## gaseous GeMe2Cl, name: chlorodimethylgermanium
binary-encounter-Bethe (BEB) theory on Hartree-Fock orbitals with an ωB97M-V threshold results
remark: this method missed its lab check
peak electron-impact TICS: 12.5 Å²

## gaseous TaCl4(dmp), name: tetrachloro(3-dimethylaminopropyl)tantalum
binary-encounter-Bethe (BEB) theory on G0W0 levels//ωB97X-D3(BJ) results
remark: not checked against measurements
peak electron-impact TICS: 35.4 Å²
position of the maximum in the electron ionisation cross-section: 70 eV

## gaseous SiF2(NMe2), name: (dimethylamido)difluorosilicon
binary-encounter-Bethe (BEB) theory on G0W0 levels//ωB97X-D3(BJ) results
remark: this method missed its lab check
peak electron-impact TICS: 12.9 Å²

## gaseous Mg(iPr)Cl, name: chloro(isopropyl)magnesium
binary-encounter-Bethe (BEB) theory on G0W0 levels//ωB97X-D3(BJ) results
remark: this method missed its lab check
peak electron-impact TICS: 15.6 Å²